Calculated properties

## Sn2HgSeTe2 (space group Imm2)
PET-MAD-S 1.6 (machine-learned potential) results
lowest optical phonon at the zone centre (negative if imaginary): -48.21 cm⁻¹

## ScSbY2O6 (space group R3)
MACE-MPA-0 (machine-learned potential) results
lowest optical phonon at the zone centre (negative if imaginary): 49.09 cm⁻¹

## Zn3Cd3SSe5 (space group P3m1)
Stillinger-Weber (force field) results
lowest optical phonon at the zone centre (negative if imaginary): 33.97 cm⁻¹

## C10H2Cl2O2S2 (space group P21/c), at p = 4 GPa
r²SCAN+D3(BJ) results
lowest optical phonon at the zone centre (negative if imaginary): 14.05 cm⁻¹

## C5H10N2NiO8 (space group P-1), at p = 4 GPa
rVV10 results
remark: doubtful: the cell isn't fully relaxed
lowest optical phonon at the zone centre (negative if imaginary): 61.73 cm⁻¹

## In2Au2Co (space group P3m1)
PBEsol results
lowest optical phonon at the zone centre (negative if imaginary): 65.32 cm⁻¹

## Pt2Zr (space group Immm)
SevenNet-0 (machine-learned potential) results
lowest optical phonon at the zone centre (negative if imaginary): 84.04 cm⁻¹

## AuAgCaGeS4 (space group C2)
PET-OMAD-S+D3(BJ) (machine-learned potential) results
lowest optical phonon at the zone centre (negative if imaginary): 19.60 cm⁻¹

## V8Ge (space group I4/mmm)
SevenNet-0 (machine-learned potential) results
lowest optical phonon at the zone centre (negative if imaginary): 79.92 cm⁻¹

## silver indium telluride (space group Amm2)
SevenNet-l3i5 (machine-learned potential) results
lowest optical phonon at the zone centre (negative if imaginary): 15.73 cm⁻¹

## C10H10Cl2CdN6O2 (space group P-1)
rVV10 results
lowest optical phonon at the zone centre (negative if imaginary): 25.37 cm⁻¹

## Pb3MgS2Se2 (space group R-3m)
SevenNet-l3i5 (machine-learned potential) results
lowest optical phonon at the zone centre (negative if imaginary): 31.92 cm⁻¹

## Pb2HfPd9 (space group P-3m1)
PET-OMat-S (machine-learned potential) results
lowest optical phonon at the zone centre (negative if imaginary): 59.84 cm⁻¹

## AlPtCoNb (space group F-43m)
MACE-MPA-0 (machine-learned potential) results
lowest optical phonon at the zone centre (negative if imaginary): 39.58 cm⁻¹

## RhMn3Ti4 (space group P4/mmm)
MACE-MPA-0 (machine-learned potential) results
lowest optical phonon at the zone centre (negative if imaginary): 73.27 cm⁻¹

## GaBNSb (space group Cmm2)
rVV10 results
lowest optical phonon at the zone centre (negative if imaginary): -89.11 cm⁻¹

## NiW5Nb6 (space group Immm)
SevenNet-0 (machine-learned potential) results
lowest optical phonon at the zone centre (negative if imaginary): 32.18 cm⁻¹

## MgNa2SnTe4 (space group I-4)
PBEsol results
lowest optical phonon at the zone centre (negative if imaginary): 27.79 cm⁻¹
mean electronic relative permittivity: 6.415
long-wavelength refractive index (mean over directions): 2.533

## TiZrCa2O6 (space group P4/mmm)
MACE-MPA-0+D3(BJ) (machine-learned potential) results
lowest optical phonon at the zone centre (negative if imaginary): -192.8 cm⁻¹

## lead bromochloride (space group Cmmm), at the lattice parameters of CaBrCl
rev-vdW-DF2 results
lowest optical phonon at the zone centre (negative if imaginary): -73.72 cm⁻¹

## Zr4Ag3Pt5Sn4 (space group P-43m)
PBEsol results
lowest optical phonon at the zone centre (negative if imaginary): -55.09 cm⁻¹

## Sc2Se2Te (space group Immm)
PBEsol results
lowest optical phonon at the zone centre (negative if imaginary): 48.09 cm⁻¹

## CdSnS2 (space group P-3m1)
PBEsol results
lowest optical phonon at the zone centre (negative if imaginary): 45.21 cm⁻¹

## Al3InS4F4 (space group P3m1)
rVV10 results
lowest optical phonon at the zone centre (negative if imaginary): 66.02 cm⁻¹

## Al2NiCo (space group Fm-3m)
HSE06 results
lowest optical phonon at the zone centre (negative if imaginary): 214.6 cm⁻¹

## ZrLaC2 (space group R-3m)
SevenNet-l3i5 (machine-learned potential) results
lowest optical phonon at the zone centre (negative if imaginary): 123.7 cm⁻¹

## Cu2RuIr3 (space group P4mm)
SevenNet-l3i5 (machine-learned potential) results
lowest optical phonon at the zone centre (negative if imaginary): 64.46 cm⁻¹

## Ca4Sr4Ba (space group I4/mmm)
SevenNet-l3i5 (machine-learned potential) results
lowest optical phonon at the zone centre (negative if imaginary): 54.94 cm⁻¹

## ZnHg5Se5Te (space group P3)
Stillinger-Weber (force field) results
lowest optical phonon at the zone centre (negative if imaginary): 47.10 cm⁻¹

## Ti5NbNi6 (space group Immm)
PBEsol results
lowest optical phonon at the zone centre (negative if imaginary): 65.87 cm⁻¹

## Pt7Au2 (space group P-31m)
MACE-MPA-0 (machine-learned potential) results
lowest optical phonon at the zone centre (negative if imaginary): 58.40 cm⁻¹

## NbLi3S3Se (space group R3m)
PET-OMat-S (machine-learned potential) results
lowest optical phonon at the zone centre (negative if imaginary): 73.24 cm⁻¹